Task: estimate the PBEsol on r²SCAN geometries result for one impact of a neutral 8 eV He atom on clean W(100) surface (incident along the normal, on a line that passes 1.86 Å from W at the top and 1.91 Å from W at the top, slab at 0 K, at the moment of the greatest force on the projectile) (remark: not checked against measurements; one trajectory, not a mean).
Answer: E_pot − E_pot(slab at rest, projectile at ∞) 6.20 eV

Q: What does r2SCAN meta-GGA give for one impact of a neutral 4 eV Xe atom on clean Pt(111) surface (θi = 45° from the normal, impact parameters b1 = 1.63 Å and b2 = 1.95 Å (both top-layer Pt), Ts = 0 K, at F_max on the projectile) (remark: not checked against measurements; one trajectory, not a mean)?
A: The E_pot − E_pot(slab at rest, projectile at ∞) is 1.65 eV.